Computed values

crystal	symmetry	functional	result
FeNi₂SbO₆	R3	r²SCAN+U, with HSE06's ε∞	highest Γ-point phonon frequency including LO–TO splitting 695 cm^-1
Ba2V3O9	P21	r²SCAN+U, with HSE06's ε∞	highest Γ-point phonon frequency including LO–TO splitting 973 cm^-1; highest principal index of refraction 1.94